First-principles data

[GFN1-xTB (tight binding)] TiW2NbSe8 (space group P-6m2, No. 187), neutral Nb-on-W antisite, 36-atom cell (remark: doubtful: it relaxed to a cell whose proportions differ from the given one's by over 8%): electronic density of states near the Fermi level (within about 0.4 eV) = 0.694 states/eV per atom
[DFT (PBEsol)] TlAuI6 (space group C2/m, No. 12), (1 1 0) facet, 12.9 Å film: γ_surf = 0.06 J/m²
[r²SCAN+D3(BJ)-ATM] La6CO5 (space group C2/m), (010) surface, 5.5 Å film: γ_surf = 1.39 J/m²
[HSE06 hybrid DFT] AlBNP (space group P3m1): lattice parameter a = 3.150 Å, lattice parameter c = 5.298 Å, ρ = 3.019 g/cm3, avg. NN distance rNN = 1.765 Å, minimum nearest-neighbour distance = 1.596 Å